DFT results

formula & space group & case & theory & remark & result \\
\hline
amorphous InGaZnO$_4$ & - & O atom (of a hydroxyl; neighbours Ga at 1.90 Å (which has 4 O), In at 2.17 Å (5 O); H at 0.981 Å; 0.98 Å from the defect) at interstitial H (charge +1; as a hydroxyl; nearest metals Ga at 2.5 Å, Ga at 2.6 Å, In at 2.6 Å, Ga at 2.9 Å and Zn at 3.1 Å) & r2SCAN with half a core hole & such values missed their lab check; a learned potential made the glass & defect-induced shift of the same atom's O K-edge onset 2.96 eV; E$_{centroid}$(with defect) − E$_{centroid}$(without defect) for the same atom's O K-edge absorption 1.60 eV \\
polar orthorhombic (Pca21) Hf0.5Zr0.5O2 with Ge on 18.8% of the cation sites & - & stress-free, one quasi-random Hf13Zr13Ge6O64 cell, uniform polarization reversal with oxygen crossing the cation planes, through Pbcm & HSE06 on r2SCAN+rVV10 geometries & not checked against measurements; the polar phase is strongly distorted & polarization reversal barrier 240.0 meV per formula unit \\
AlN:Mg,Ta (16.7 and 8.33 cat%, respectively), layered hexagonal structure with the layers fixed flat & - & epitaxially strained to the (0001) plane of the wurtzite phase at -2% biaxial strain, single Al$_{36}$Mg$_8$Ta$_4$N$_{48}$ SQS & PBEsol & not checked against measurements & a-axis lattice parameter 3.125 Å; c-axis lattice constant 4.537 Å \\
the gas-phase reaction Cu(dmap)2 → Cu(CH3N(CH2)CH2CH(CH3)O) + Hdmap & - & Hdmap: 1-dimethylamino-2-propanol, dmap: 1-dimethylamino-2-propoxide & r2SCAN-D4//PBE0-D3(BJ) & the same calculation in ωB97M-V missed its lab check on main-group barriers; the saddle lies below the separated products & enthalpy of activation at 298 K for a single step 179.8 kJ mol⁻¹ \\
Si(111) terminated with one H per outermost Si atom & - & etch step Cl2(g) → Cl (on a further Si) + Cl (on a further Si), with the surface's Si-Si and Si-Si parted (the first reaction of Cl2 near the Si-Si back bond of (*Si)SiCl3; once the site has reacted with 2 HCl), cell area 1.15 nm² & rev-vdW-DF2//r2SCAN+rVV10 & r2SCAN+rVV10 missed its lab check on barriers; another bond may react more easily & energy barrier from the adsorbed state 0.60 eV; ΔE$_{TS}$ (relative to the separated reactants) 0.35 eV; backward reaction barrier 1.16 eV; effective barrier, defined as the largest rise from any state to a later state 0.60 eV \\
hafnium(III) chloride (HfCl$_3$) & P6$_3$/mcm & - & rev-vdW-DF2 & has imaginary modes; open d shells are described poorly without a U & energy of a C2/m polymorph relative to this structure 0.036 eV per atom; energy of a P$\bar{1}$ polymorph relative to this structure 0.004 eV per atom \\
fluorinated wurtzite ZnO(10-10), with 11.9 F per nm² & - & surface F atom (bonded to 2 Zn; 0.6 Å below the surface's top heavy atom; one of 4 alike) & r2SCAN ΔSCF on r2SCAN+rVV10 geometries & its lab check passed, but had no case like this; the surface is metastable, as it has a lower form & F 1s core-electron binding energy (CEBE) relative to vacuum after calibration to a single measured line 691.15 eV \\
Rh$_2$Si & Pnma & native silicon interstitial & r2SCAN + transition-state theory with r2SCAN vibrations & this method missed its lab check on diffusion in compounds & log10(D$_{defect}$,c / cm² s⁻¹) at 300 °C -11.1 \\
β-Si$_3$N$_4$(0001) functionalized with NH$_2$ at 6.0/nm² and NH at 6.0/nm² & - & band of the scissor of NH2 bonded to Si (6 modes per cell) at the reacting site after the step N-H* + MoCl5 → N-MoCl4* + HCl, simulation cell of 1.5 nm² & r2SCAN+rVV10 & such values missed their lab check in r2SCAN+rVV10; the product may have lower forms & intensity-weighted harmonic frequency ΣI_iω_i/ΣI_i 1553 cm^-1; harmonic freq. (deuterated, H → D) 1164 cm^-1 \\
aqueous half-reaction [CeF6]²⁻ + e⁻ ⇌ [CeF6]³⁻ & - & - & PBE0-D3(BJ)/SMD//B3LYP-D4 with 12 explicit outer waters & the method's mean absolute error on like measurements is 0.19 V & standard redox potential (vs. SHE) 0.84 V \\
clean Si(001)-2×1 & - & reaction AsH3(g) → AsH2* + H* (dissociative adsorption) at neighbouring atoms of two dimers in one row (bare Ge and bare Ge), 2.36 nm² cell & r2SCAN+rVV10 & a state with two lone dangling bonds may have a lower, spin-polarized form & zero-point vibrational contribution to the energy of reaction, with the separated reactants as the zero of energy and the product as the final state 0.05 eV \\
an adlayer of NH2 on Rh(111) & - & 1.01 nm² cell & RPBE//rev-vdW-DF2 & - & mean energy of formation per adsorbate from NH$_3$(g) and H$_2$(g) at 1.0 per nm² 0.08 eV; mean energy of formation per adsorbate from NH$_3$(g) and H$_2$(g) at 4.0 per nm² 0.16 eV; mean energy of formation per adsorbate from NH$_3$(g) and H$_2$(g) at 6.0 per nm² 0.24 eV; mean energy of formation per adsorbate from NH$_3$(g) and H$_2$(g) at 7.9 per nm² 0.30 eV; mean energy of formation per adsorbate from NH$_3$(g) and H$_2$(g) at 11.9 per nm² 0.71 eV \\